First-principles data

| Formula | Symmetry | Method | Average distance d_avg from In to the 10 nearest atoms [Å] |
|---|---|---|---|
| Sr4Au4In3Ag | #1 | PBEsol | 3.257 |
| TlInZnSiTe4 | #23 | r2SCAN | 3.572 |